Within r²SCAN+rVV10, Mg2TeSe (R3m, #160) is found to have a shear elastic modulus of 15 GPa and a Young modulus of 40 GPa.
Within r²SCAN+rVV10, Fm-3m TiN(100)/F-43m YNiSb(100) (remark: this method failed a lab check: work of separation) is found to have a work per unit area to separate the interface into two free surfaces of 1.50 J/m².
Within HSE06+SOC, the MgS1−xTex (x = 0.375)/Zn0.625Cd0.375Se0.0625Te0.9375 interface, strained to ZnTe (001) is found to have a CBO (second layer relative to the first layer) of -0.386 eV, a VBO (first layer relative to the second layer) of -0.934 eV, a computed bandgap of the first layer of 2.88 eV and a computed bandgap of the second layer of 1.56 eV.
Within r²SCAN with HSE06 band edges, AlZr on amorphous HfO2 (remark: a learned potential made the glass; doubtful) is found to have a p-SBH of 4.41 eV.
Within r²SCAN+rVV10, Fm-3m Pt(100)/P4/nmm ThOTe(001) is found to have a shortest nearest-neighbor distance across the interface of 2.48 angstrom and a dipole potential step across the interface of 0.953 eV.
Ag(001) on Nb2C(0001) (anti-CdI2 structure) was studied in r²SCAN+rVV10, where its reversible work per unit area to separate the interface into two free surfaces equals 3.10 J/m², its work of adhesion Wad (at most 2γ_metal) equals 2.59 J/m², its contact angle equals 0 ° and its interface distance d_int equals 2.34 angstrom.
Within r²SCAN+rVV10 with HSE06 band edges, P63/mmc Re(0001) on F-43m BeSe(111)B, fit 2 (remark: this method failed a lab check: a barrier's change between two metals on one substrate) is found to have an n-SBH of 0.896 eV and a p-SBH of 2.44 eV.
Within r²SCAN+rVV10, Fm-3m MgO(100) on P-4m2 InGaSb2(001) [zincblende (100)] is found to have a work per unit area to separate the interface into two free surfaces of 0.429 J/m², a shortest nearest-neighbor distance across the interface of 1.97 angstrom and a dipole potential step across the interface of -1.16 eV.